Simulation summary

According to rVV10, FeHCl₆ in C2/m, #12 (at 2 GPa) (remark: doubtful: two programs disagree under rVV10) has a maximum site-projected spin moment of 2.132 μ_B. According to DD-r2SCANH, ilmenite cadmium metastannate in R-3, #148 (+1.5% uniaxial strain along [11-20], other dimensions held) has a computed band gap of 3.61 eV. Experimentally, unstrained CdSnO3 (ilmenite, R-3) has a band gap of 3.07 eV. At the rev-vdW-DF2 level, CsAg2RhF6 in R-3 (-0.8% uniaxial strain along [11-20]) shows a strain energy of 0.153 meV atom⁻¹ and a uniaxial tensile stress (negative in compression) of -0.312 GPa. According to GGA-PBEsol, Au₂AgZn in Pm, #6 (remark: without LO-TO splitting) has a highest Γ-point phonon frequency of 198 cm⁻¹. According to HSE06 hybrid DFT, In₄Bi in P-3m1, #164 has an average volume per atom of 28.0 A^3/atom. At the GW (G0W0 from PBEsol) level, Hf₂ZrGeO₈ in C222, #21 shows a computed minimum direct band gap of 5.736 eV. According to AM05, AgCu in P4/mmm, #123 has a c13 of 119.7 GPa, a c33 of 152.9 GPa, a c44 of 69.34 GPa, a Poisson's ratio (Hill) of 0.352, a polycrystalline longitudinal sound velocity of 4.368 km/s and a transverse sound velocity vt of the polycrystalline aggregate of 2.085 km/s. According to HSE06 hybrid DFT, Ca2InGaN2 in P4mm (at 3 GPa) has a lowest optical-branch frequency at the BZ center (negative for an imaginary mode) of 109.8 cm⁻¹.